Simulation summary

InGa3PSb3 (P3m1) by DFT (r2SCAN) → cell length a 4.279 Å, lattice parameter c 14.20 Å, calculated density 5.310 g/cc, ⟨d_NN⟩ 2.577 Å
GaKSn (P6₃/mmc, No. 194) by hybrid DFT (HSE06) → formation energy per atom -0.22 eV atom⁻¹